Computed values

TASK gives the oxygen interstitial (O_i) in the vicinity of the monolayer WS2/a-HfO2 interface (0.1 Å into the monolayer WS2 from interface 1, bonded to 1 S at charge 0, bonded to 1 H + 1 Hf at charge -2) (remark: one site in one model; a metastable level in HSE06; the defect moves or rebonds away from this site; its depth differs with its charge; the same calculation in HSE06 missed its lab check) a transition level above valence band of monolayer WS2 (-1/-2) of 0.11 eV.

LAK on r2SCAN geometries predicts that an In atom (with a share of the trapped electrons; neighbours O at 2.11, 2.13, 2.14, 2.16 and 2.46 Å; nearest metal In at 2.96 Å; 2.21 Å from the defect) at an O vacancy with one H 2.0 Å away (charge -1; as H on metal; the missing O was bonded to 3 In and 1 Ga; the metals nearest to the vacant site are Ga at 1.8 Å, In at 1.8 Å, In at 2.2 Å, In at 2.4 Å and Ga at 3.8 Å) in amorphous indium gallium zinc oxide with an atomic ratio of In:Ga:Zn = 3:2:1 (remark: such values missed their lab check, which had only other elements; a learned potential made the glass; it may ionize in a larger cell; metals trap two of the electrons, and in HSE06 such forms are almost never as stable as charge +1) has a quadrupole coupling C_Q of ¹¹⁵In of 150 MHz and a field-gradient asymmetry η of 0.70.

r2SCAN+rVV10 predicts that the reaction Si(acnac)2* + Hacnac(g) → Si(acnac)3* + H* (on O) (acnac = 4-iminopent-2-en-2-olate) at a top Si atom (originally bonded to 4 O) on amorphous SiO2 presenting 1.4 free OH per nm² (1.45 nm² surface cell) (remark: not checked against measurements; a state is an ion pair, not a neutral adsorbed molecule; a state may be metastable; another Si also takes a fifth neighbour, which the equation doesn't show; crowded by its periodic images; one patch of a glass that a learned potential made; the site is in a strained three-membered ring; the surface is metastable, as it has a lower form) has a reaction energy of the ligand's uptake of -1.52 eV.

r2SCAN on r2SCAN+rVV10 geometries gives a vacancy of oxygen at the 180-degree domain wall on (010) in polar orthorhombic (Pca21) HfO2 (with the tetragonal pattern kept and the polar layers in register, at -2% biaxial strain across the polar axis, charge +2, defect at (0.25, 0.75, 0.25) of the non-polar parent's cell, 3-fold O site, one defect per 52 Å² of wall, wall moving with oxygen staying in its cation tetrahedron) (remark: not checked against measurements) a barrier for the same area of wall without the defect of 0.190 eV.

r2SCAN molecular dynamics predicts that the recoil ejection of F from the surface of surface obtained by adding 6.1 F atoms per nm² to bare Cu(111) (single recoil event of 4.32 eV, outermost F knocked outward at 0° to the surface normal, 3 F-Cu bonds to the substrate, 0.66 nm² supercell at 0 K) has a magnetic moment within the F's atomic spheres (at 8.32 fs) of 0.00 μB, a magnetic moment within the F's atomic spheres (at 18.15 fs) of 0.00 μB, a magnetic moment within the F's atomic spheres (at 28.29 fs) of 0.00 μB, a magnetic moment within the F's atomic spheres (at 43.67 fs) of 0.44 μB and a magnetic moment within the F's atomic spheres (at 62.07 fs) of 0.53 μB.

rev-vdW-DF2 gives W(CO)6 on clean Al(111) (coverage 0.91 per nm², reacted: split into WC6O5 (on Al) and O (on Al), 1 C-O bond opened) (remark: the same calculation in r2SCAN+rVV10 missed its lab check; other products may be lower) a reactive adsorption energy from the gas (negative if exothermic) of -3.00 eV.

harmonic transition-state theory on RPBE//rev-vdW-DF2 predicts that CH3CH(CH3)NH2* → CH3CH(CH3)NH* + H* on Co/Si-terminated CoSi2(110) has a log10 of the forward rate constant in s⁻¹ (200 °C) of 3.3, a log10 of the forward rate constant in s⁻¹ (300 °C) of 4.9, a log10 of the forward rate constant in s⁻¹ (400 °C) of 6.1, a log10 of the backward rate constant in s⁻¹ (300 °C, per site at unit coverages) of 3.2 and a log10 of the reaction probability per collision from the gas (300 °C) of -8.0.

PBEsol on r2SCAN+rVV10 geometries predicts that a short-circuited TiN(111)/Hf0.5Zr0.5O2(001)/TiN(111) capacitor with a polar Pca2_1 film and Ti-terminated electrodes (thickness 8 cation planes, ordered alloy, rock-salt TiN strained to the film's in-plane lattice, abrupt single-domain, P relative to the cubic fluorite reference, Al in place of the metal of the top interface's first electrode plane, P oriented away from the top interface) (remark: not checked against measurements; the film became distorted at an interface; the reference film became distorted at an interface) has a shift of the top interface's electron barrier from the unmodified interface's of -0.13 eV.

RPBE at r2SCAN's lattice gives the H_{i}–H_{i} pair in romarchite (SnO) (C_4v-symmetric defect with net charge 0) a bond length H-H (at the defect) of 0.755 Å.

PBEsol on HSE06 geometries gives Mn_{Al} in AlN (net charge +1, electron spin 3/2, roughly Cs local symmetry) a net spin on all the Al atoms of 0.13 electrons, a net spin on all the Mn atoms of 2.66 electrons and a net spin on all the N atoms of 0.21 electrons.

harmonic transition-state theory on r2SCAN+rVV10//rev-vdW-DF2 gives the reaction CH4* → CH3* + H* on Ru(10-15) precovered with 7.4 CH3 per nm² (1.35 nm² cell) (remark: the same calculation in rev-vdW-DF2 missed its lab check on clean surfaces' barriers) a log10 of the forward rate constant in s⁻¹ (200 °C) of 1.4, a log10 of the forward rate constant in s⁻¹ (300 °C) of 3.0, a log10 of the forward rate constant in s⁻¹ (400 °C) of 4.1, a log10 of the backward rate constant in s⁻¹ (300 °C, per site at unit coverages) of 8.8 and a log10 of the reaction probability per collision from the gas (300 °C, if the layer doesn't block it) of -8.3.

DFT (r2SCAN) predicts that an H atom (neighbours Zn at 1.81 Å (which has 3 O), In at 1.88 Å (3 O); nearest O at 2.78 and 2.86 Å) at an O vacancy holding one H (charge +1; as H on metal; the missing O was bonded to 2 In and 2 Zn; nearest metals Zn at 2.0 Å, In at 2.1 Å, In at 2.4 Å, Zn at 2.5 Å and Zn at 3.5 Å) in amorphous indium gallium zinc oxide with an atomic ratio of In:Ga:Zn = 2:1:3 (remark: such values missed their lab check, which had only other elements; a learned potential made the glass) has a quadrupole coupling C_Q of ²H of 0.036 MHz and a field-gradient asymmetry η of 0.73.

B2GP-PLYP-D3(BJ)//ωB97X-D3(BJ) predicts that the gas-phase dissociative ionization e⁻ + ScCl3(py) → ScCl3⁺ + pyridine + 2 e⁻ (py: pyridine) (remark: not checked against measurements) has a thermochemical threshold energy at 0 K of 12.80 eV.

TASK on r2SCAN+rVV10 geometries gives HfS2 (P-3m1) with 11.1% of the Hf sites occupied by V (1.7×10²¹ cm⁻³) (non-SOC calculation, bulk layered phase, ordered array of charge-neutral dopants, undoped lattice constants from r2SCAN+rVV10) (remark: not checked against measurements) a shift on doping of the lowest level into which the conduction band edge splits (minority spin) of -0.166 eV, a spectral weight of the lowest level into which the conduction band edge splits (minority spin) of 59 %, a shift on doping of the second-lowest level into which the conduction band edge splits (minority spin) of 0.200 eV, a spectral weight of the second-lowest level into which the conduction band edge splits (minority spin) of 28 %, a shift on doping of the third-lowest level into which the conduction band edge splits (minority spin) of 0.465 eV and a spectral weight of the third-lowest level into which the conduction band edge splits (minority spin) of 10 %.

r2SCAN+rVV10 gives Mg/Mo co-doped rocksalt GaN with 12.5% Mg and 4.17% Mo on the cation sites (fully relaxed, single Ga40Mg6Mo2N48 SQS) an effective coordination number of Ga of 5.8, a mean bond length of Ga of 2.103 Å, an effective coordination number of Mg of 5.9, a mean bond length of Mg of 2.180 Å, an effective coordination number of Mo of 4.7 and a mean bond length of Mo of 1.967 Å.

r2SCAN+rVV10 predicts that polar Pca2₁ Hf0.5Zr0.5O2 with cation-site fractions of 6.25% Al and 3.12% W (stress-free, single Zr15Hf14Al2WO64 special quasirandom structure, lowest-barrier path found without constraints for polarization reversal in 32 formula units) (remark: the saddle is unconfirmed) has a volume per cation site (at the transition state) of 33.65 Å³ and a calculated band gap (at the transition state) of 3.13 eV.

PBEsol on HSE06 geometries gives In on Sn's site next to In on Sn's site in rutile SnO2 [P42/mnm] (charge -1, spin 1/2, about Cs symmetry, nucleus: Sn with 6 O at 2.01 to 2.12 Å, 2.12 Å from the atom with the most spin) (remark: the isotropic part lacks core polarization) an isotropic ¹¹⁹Sn hyperfine coupling a of 162 MHz and an axial ¹¹⁹Sn hyperfine coupling b (A∥ = a + 2b) of 3.75 MHz.

DFT (PBEsol) gives Bi_2 on fully CH3-terminated Si(111) (one CH3 on each top Si atom) (not reacted with the substrate) (remark: the same calculation in r2SCAN+rVV10 missed its lab check) an energy of the heaped or upright form less the flat-lying form of 0.01 eV.

DFT (r2SCAN) gives the Si_{Al}–N_{O} pair in α-Al2O3 (most stable geometry for each charge state) (remark: the supercell may bias an open shell's anisotropy; not checked against measurements) a slope of the formation energy with tensile biaxial strain in the (001) plane (charge +1, Fermi level at the valence band top) of 85 meV/%, a slope of the formation energy with tensile strain under uniaxial stress along [100] (charge +1, Fermi level at the valence band top, minimum over orientations) of 14 meV/% and a slope of the formation energy with tensile strain under uniaxial stress along [100] (charge +1, Fermi level at the valence band top, maximum over orientations) of 44 meV/%.

hybrid DFT (HSE06) predicts that Si on B's site next to interstitial H in h-BN [P63/mmc] (at the measured lattice, charge +1, spin 1/2, about Cs symmetry, nucleus: B with 3 N at 1.42 to 1.47 Å, 2.65 Å from the atom with the most spin, mean of 2 alike) (remark: this charge is never the stable one; in a test radical the isotropic part was over 25% off the all-electron value) has an isotropic ¹¹B hyperfine coupling a of -1.02 MHz and an axial ¹¹B hyperfine coupling b (A∥ = a + 2b) of 0.65 MHz.

r2SCAN ΔSCF on r2SCAN+rVV10 geometries predicts that an F atom (bonded to 3 La of the surface; F-surface La 2.38 to 2.55 Å) of reacted NF3 (split into NO (with O from the slab, on La and O) and 3 × F (on La)) on bare hexagonal La2O3(0001) (coverage 0.83 per nm²) (remark: its lab check passed, but had no case like this; other products may be lower; a little less sure, as it converged slowly) has a core-level F 1s binding energy (from the vacuum level of the adsorbate-free surface, calibrated to one measured line) of 689.14 eV.

r2SCAN on HSE06 geometries predicts that the La_{Hf}–La_{Hf} pair in hafnon (HfSiO4) (charge 0, spin 1, about C1 symmetry, nucleus: O with 1 Si at 1.61 Å and 2 La at 2.35 to 2.39 Å, 5.57 Å from the atom with the most spin) (remark: the defect's images may have set the spin's place; in a test radical the isotropic part was over 25% off the all-electron value) has an isotropic ¹⁷O hyperfine coupling a of -15.1 MHz and an axial ¹⁷O hyperfine coupling b (A∥ = a + 2b) of -20.8 MHz.

B3LYP-D4/C-PCM predicts that the third intermediate in the aqueous cleavage of the Zr-O bond of ZrF3-OSi(OH)3 (a cluster model of a silicate of Zr) by HF with H3O⁺ (3 further explicit waters, etchant at 1 mol/L, its parts already together, a path on which the metal first binds the new group; at this point: with the bond whole and a new group other than water on the metal) has a Zr-O distance (bond to the leaving group) of 2.328 Å.

r2SCAN+rVV10 on rescaled rev-vdW-DF2 geometries predicts that inward diffusion of O at the ferromagnetic Co(0001) surface (the most weakly bound atom of an adsorbed layer of 4.2 O atoms/nm² (2 per cell), with the others left on the surface, from its most stable site up to 2.15 Å deep to that 2.15 to 4.3 Å deep) (remark: not checked against measurements; a lower route may have been missed) has an overall barrier (without zero-point energy) of 1.33 eV.